Calculated properties

r²SCAN gives CoSF (P2/m) a vib. free energy (50 K) of 48 meV atom⁻¹, a vib. free energy (100 K) of 46 meV atom⁻¹, a vib. free energy (200 K) of 36 meV atom⁻¹, a vib. free energy (298 K) of 16 meV atom⁻¹, a vib. free energy (600 K) of -85 meV atom⁻¹ and a vib. free energy (1000 K) of -276 meV atom⁻¹.